Calculated properties

[r2SCAN+rVV10] a single Ru adatom on Ru(0001) under 1.5% of biaxial compression (remark: not checked against measurements; functionals disagree on its spin): hopping diffusion barrier E_hop along the lowest-barrier direction = 0.365 eV
[r2SCAN-D4//ωB97X-D3(BJ)] the gas-phase dissociative electron attachment e⁻ + BOI → BO⁻ + I (remark: not checked against measurements): thermochemical threshold at 0 K = 1.23 eV
[RPBE on rescaled PBEsol geometries] RuAl in Pm3̄m, ledge along [11̄1] on the (110)-oriented surface, obtained from the unreconstructed stepped (6 5 1̄) surface with single-layer steps and 13.4 Å terraces (remark: such dipoles came out smaller than the few measured ones): step dipole per period along the edge (positive values lower the work function) = 0.076 D
[r2SCAN+rVV10//rev-vdW-DF2] the reaction AlBrCl2* → AlBrCl* + Cl* on Al-terminated γ-TiAl(110) (remark: the same calculation in rev-vdW-DF2 missed its lab check; the slab's lower magnetic state isn't used): forward barrier Ea,fwd, referenced to the adsorbed reactant = 0.24 eV, transition-state energy relative to the gas-phase reactant = -1.92 eV
[HSE06] HfSb₂ in P4/nmm, r2SCAN lattice parameters and atomic positions: ballistic conductance per unit area across the (001) plane = 0.192 ×10¹⁵ S/m², ballistic conductance per unit area across the (100) plane = 0.485 ×10¹⁵ S/m², ballistic conductance per unit area across the (110) plane = 0.436 ×10¹⁵ S/m², ballistic conductance per unit area across the (101) plane = 0.446 ×10¹⁵ S/m², ballistic conductance per unit area across the (111) plane = 0.422 ×10¹⁵ S/m²
[PBEsol on r2SCAN geometries] CuAl₂ in I4/mcm, vacancy-assisted Fe migration, substitutional on the Al site, paired with V_Al (remark: the same calculation in r2SCAN missed its lab check; an upper bound; a lower path may be missing): Q at fixed vacancy concentration = 0.78 eV
[r²SCAN] La₃Pt₄ in R3̄: a-axis length of the hexagonal cell = 13.946 Å, c (hexagonal axes) = 5.821 Å
[r2SCAN-D4//ωB97X-D3(BJ)] gas-phase dissociative electron attachment e⁻ + CuCl(CNMe) → CuCl⁻ + CNMe, CNMe: methyl isocyanide (remark: not checked against measurements): thermochemical threshold at 0 K = 1.11 eV
[HSE06] diamond (C), complex formed by As at a substitutional site and N at a substitutional site, lowest-energy structure taken separately for each charge (remark: the pair may not be bound): lowest of the three principal elastic dipole components, charge +2, Fermi level pinned to the VBM (positive = lattice dilation) = 29.2 eV, middle eigenvalue of the elastic dipole tensor, charge state +2, EF at the valence band maximum (positive for lattice expansion) = 32.2 eV, maximum eigenvalue of the elastic dipole tensor Pij for q = +2 and EF = E_VBM (positive = expansive) = 32.2 eV
[rev-vdW-DF2] cyclo-CH(CH₃)CH₂CH₂CH₂CH₂ adsorbed on Pt(111): change in zero-point vibrational energy (ZPVE) upon adsorption = -0.08 eV, net adsorbate charge (Bader partitioning of the electron density) = 0.11 e, change in work function due to adsorption of one adsorbate per 1.29 nm² = -0.62 eV, maximum harmonic vibrational wavenumber of the adsorbate = 2997 1/cm
[CCSD(T)//ωB97X-D3(BJ)] gas-phase electron-impact dissociative ionization InH(NH₃) + e⁻ → NH₃⁺ + InH + 2e⁻ (remark: not checked against measurements): thermochemical threshold at 0 K = 10.48 eV
[rev-vdW-DF2] SiHCl/Rh(211) adsorption system (remark: this method missed its lab check; some starts fell apart, so it may be short-lived): formation energy E_f with respect to gaseous SiH₄, HCl and H₂ = -2.99 eV
[r2SCAN+rVV10] 4H-SiC(0001), with one H on each top Si atom, after adsorbing 12.2 H per nm², 0.98 nm² slab cell (remark: a rebuilt layer, which a real surface needn't reach; from a provisional projection; on the hexagonally stacked one of this polytype's two terraces): bond-averaged ICOHP before surface treatment for the retained back bonds to carbon of a raised surface silicon atom binding 1 added H = -7.02 eV, mean ICOHP of unbroken Si–C backbonds after surface modification (lifted surface Si bound to 1 added H) = -6.79 eV
[rev-vdW-DF2] clean Si0.25Ge0.75(001)-2×1, band of the bend of SiH bonded to two Ge and Si (2 modes per cell) at the reacting site after the step SiH4(g) → SiH3* + H* (at the two atoms of one dimer (bare Si and bare Si)), 2.5 nm² per periodic cell (remark: not checked against measurements; the product may have lower forms): absolute IR intensity A per cell (E-field perpendicular to the surface) = 0.1 km/mol
[r2SCAN+rVV10] SiHCl₃ adsorbed on the clean, buckled-dimer Ge(100)-p(2×2) surface, 0.78 intact molecules per nm² (remark: at best metastable, as a reacted form is lower in r2SCAN+rVV10): surface preparation energy (distortion to the adsorption geometry) = 0.02 eV, molecular deformation energy on adsorption = 0.04 eV, ΔE_int of the deformed adsorbate and slab = -0.54 eV, Ec^nl contribution to E_ads = -0.33 eV, adsorption-induced change in zero-point energy = 0.01 eV, maximum harmonic frequency of the adsorbate = 2286 1/cm
[G0W0@r2SCAN + r2SCAN+rVV10 relaxation energies] ZB InP, B dopant on a P site (remark: not converged with the cell's size; not checked against measurements): (−1/−2) thermodynamic transition level above the valence band edge = 0.63 eV
[r2SCAN+rVV10] Si(111) surface with all other sites capped by H, band of the Si-H stretch of SiH bonded to three Si (3 modes per cell) at the reacting site after the step SiH2Cl2(g) → SiHCl2* + H* (at two neighbouring top atoms (bare Si and bare Si)), 1.2 nm² per periodic cell (remark: the product may have lower forms): ν̃_harm of the band's lowest-wavenumber component = 2164 1/cm, harmonic vibrational frequency of the band's highest mode = 2179 1/cm
[HSE06-D3//r2SCAN+rVV10] AlMe3 adsorbed on α-cristobalite SiO2(101) with 2.4 OSiMe3 and 2.4 OH per nm², 0.61 intact molecules per nm² (remark: not checked against measurements; distant slab atoms move, so it may depend on the cell's size; one of several forms of this termination): adsorption energy with respect to half a free trimethylaluminium dimer = -0.44 eV
[ωB97M-V//ωB97X-D3(BJ)] the gas-phase dissociation NCl2Br⁺ → NClBr⁺ + Cl (remark: not checked against measurements): dissociation energy D_0 = 2.03 eV
[optB88-vdW//rev-vdW-DF2] the reaction MoO(acac)2* → Mo(acac)2* + O* on Mo(110), acac: acetylacetonate (remark: the same calculation in rev-vdW-DF2 missed its lab check): forward barrier Ea,fwd, referenced to the adsorbed reactant = 0.88 eV
[GGA-PBEsol] ZrO₂, polar orthorhombic Pca21 structure, O sublattice 1.56% vacant with no charge compensation, Zr₃₂O₆₃ cell, single-domain (001) film at 0% equibiaxial strain, index 1 for the long axis and 3 for the direction of polarization with respect to fluorite (remark: not checked against measurements): piezoelectric modulus d33,f of a laterally clamped film along the surface normal = -5.06 pm/V
[r2SCAN-D4//PBE0-D3(BJ)] the gas-phase reaction [In(NHMe)3]2 → 2 In(NHMe)3 (remark: not checked against measurements): heat of dissociation at 298 K = 197.7 kJ mol⁻¹
[CCSD(T)//ωB97X-D3(BJ)] dissociative electron ionisation of an isolated GeH(NH₂)₃ molecule giving neutral Ge(NH₂)₃, H⁺ and 2 outgoing electrons (remark: not checked against measurements): thermochemical threshold at 0 K = 17.11 eV
[optB88-vdW//rev-vdW-DF2] CH₂CH(O)CHC* + O* → CHCH(O)CHC* + OH* step on the (111) surface of Ir (remark: the same calculation in rev-vdW-DF2 missed its lab check; a much lower path may exist): transition-state energy relative to the separately adsorbed reactants = 1.53 eV
[rev-vdW-DF2] Ti(NH₂)I(ads) on TiN(100) with N/Ti termination: nitrogen–hydrogen bond length in the adsorbate = 1.02 Å
[transition-state theory on rev-vdW-DF2//r2SCAN+rVV10] OH-terminated disordered RuO₂ layer on Ru(0001) at 3.8 OH/nm², modelling native ruthenium oxide, reaction OH* + Hacac → acac* + H2O (Hacac = acetylacetone (enol)), 1.57 nm² periodic slab, gas held at 10 Pa (remark: this method missed its lab check on sticking probabilities; an unconfirmed saddle; its electronic state is in doubt; one patch of a glass that a learned potential made; with estimated vibrations): Arrhenius activation energy for reaction from the adsorbed state (250 °C) = 0.66 eV, log10 of the forward rate constant from the adsorbed state (s⁻¹) at 250 °C = 6.7, log10(k_−1/s⁻¹) for the reverse step at 250 °C = 12.7, log10 of the probability of reaction per gas-surface collision at 250 °C = -3.9
[ωB97M-V//ωB97X-D3(BJ)] gaseous MoBr(CO)3⁻, anion of: bromotricarbonylmolybdenum: 2S+1 (ground state) = 1
[r2SCAN+rVV10] trimethylsilyl chloride on clean Ti(0001), 0.84 intact molecules per nm² (remark: the slab's magnetism is unchecked; the slab's magnetism is probably much exaggerated; at best metastable, as a reacted form is lower in r2SCAN+rVV10; some Bader basins are ill defined): Bader net charge on the adsorbed molecule or its fragments = -0.17 e
[r2SCAN-D4//PBE0-D3(BJ)] gas-phase reaction Al(N(CH3)2)2(CH3O) → AlH(N(CH3)2)(CH3O) + CH3NCH2 (remark: not checked against measurements): ΔH_rxn at 298 K = 166.6 kJ mol⁻¹
[DD-PBE0] O interstitial in amorphous In-Ga-O (In:Ga = 1:1), site with a peroxide configuration at q = 0, O–Ga = 1.90 Å and O–In = 2.43 Å on one O, O–In = 2.12 and 2.14 Å on the other, EF at the CBM, referenced to ½O₂ (remark: a learned potential made the glass; not checked against measurements, and a related check on crystals missed; one site in one model): defect formation energy E^f[X^q] for q = 0 = 1.05 eV, defect formation energy E^f[X^q] for q = -2 = -1.18 eV
[r²SCAN] Zn substituting for Sc at the Σ5 (210)[001] symmetric tilt grain boundary in L12 Al3Sc, one solute atom per 1.12 nm² (remark: not checked against measurements): free-surface minus interface segregation energy per solute atom (Rice-Wang, negative = embrittling), with the solute at its as-cleaved surface site = 0.02 eV, change in work of separation per unit area (solute left in its as-cleaved position) = 0.00 J/m², free-surface segregation energy ΔE_seg^FS in Al₃Sc, relative to the solute on a substitutional bulk site, with the solute where cleavage leaves it (negative = segregation favored) = -0.96 eV
[r2SCAN with semicore states] amorphous indium gallium zinc oxide with an atomic ratio of In:Ga:Zn = 1:1:2, O atom (bonded to 2 In and 2 Zn at 1.96 to 2.28 Å), quenched structure 5, no defects (remark: such values missed their lab check; a learned potential made the glass): C_Q(¹⁷O) = -1.96 MHz